{"compound": "monoclinic hafnium oxide", "system": "iron on the hafnium site", "method": "r²SCAN with HSE06 band edges", "remark": "less sure for a partly filled d or f shell; the host's gap may be too narrow; this method missed its lab check", "charge-state transition level (2−/−) referenced to the VBM [eV]": 3.69, "charge-state transition level (2−/−) under the CBM [eV]": 1.99}
{"compound": "SH added to a Si dangling bond backed by two N and one O, near the interface between Si2N2O and the (001) face of Si", "system": "distance from interface 2 into the amorphous Si2N2O: 3.4 Å", "method": "HSE06", "remark": "one site in one model; shallow levels aren't counted; a lower structure may be missing; its depth differs with its charge", "thermodynamically stable charge state across the entire band gap of Si [e]": 0.00}